First-principles data

Compound & Space group & System & Theory & Result \\
\hline
NbVS$_{4}$ & Pmma, no. 51 & - & r2SCAN+rVV10 & density ρ 4.00 g/cc; energy above the lowest-energy combination of other phases 40 meV per atom; cohesive energy (E$_{coh}$) 5.13 eV per atom \\
La$_{3}$CuS$_{5}$ & P6$_{3}$cm, no. 185 & - & HSE06 & theoretical E$_{gap}$ 2.5 eV \\
ScSiO$_{3}$ & Fd$\bar{3}$m, no. 227 & - & r2SCAN & mean atomic volume 10 Å3/atom \\
rhombohedral LaCuO$_{3}$(10$\bar{1}$4) & - & - & r2SCAN+U & ionisation energy 6.0 eV \\
BeMn$_{2}$F$_{6}$ & I4$_{1}$/acd, no. 142 & - & r2SCAN+U & shear modulus of elasticity 34 GPa; Young's modulus (Y) 92 GPa \\
YAgTa$_{2}$Te$_{6}$ & Cm, no. 8 & - & r2SCAN+rVV10 & mean atomic volume 28 Å3/atom \\
CaMnBeAs$_{2}$ & P3m1, no. 156 & - & r2SCAN & net spin moment 0.0 Bohr magnetons per atom \\
Ba$_{2}$Sm$_{2}$MnFe$_{2}$ScO$_{11}$ & P2$_{1}$, no. 4 & - & r2SCAN & density ρ 6.47 g/cc; energy above the lowest-energy combination of other phases 46 meV per atom \\
Co$_{3}$TiS$_{5}$ & P$\bar{3}$m1, no. 164 & - & r2SCAN+rVV10 & E$_{form}$ -0.8 eV per atom \\
Ba$_{4}$CoFeN$_{4}$ & Pnma, no. 62 & - & r2SCAN & theoretical E$_{gap}$ 0.2 eV \\
MgHfZn$_{2}$ & Pmmn, no. 59 & - & PBEsol & net spin moment 0.0 Bohr magnetons per atom \\
Sr$_{2}$RuNbO$_{6}$ & P$\bar{6}$2c, no. 190 & - & r2SCAN & density ρ 6.04 g/cc; energy above the lowest-energy combination of other phases 13 meV per atom; cohesive energy (E$_{coh}$) 6.02 eV per atom \\
AlF & P3, no. 143 & no spin & r2SCAN & mean atomic volume 13 Å3/atom \\
GaAlS$_{3}$ & I4$_{1}$/amd, no. 141 & no spin & r2SCAN+rVV10 & mean atomic volume 19 Å3/atom \\
Ba2Zn2Be2Mn2As2Te5 & I-4m2 & - & r2SCAN+rVV10 & B$_{0}$ 51 GPa \\
Zn$_{2}$ZrO$_{4}$ & Pc, no. 7 & - & r2SCAN+rVV10 & theoretical minimum direct band gap 1.78 eV \\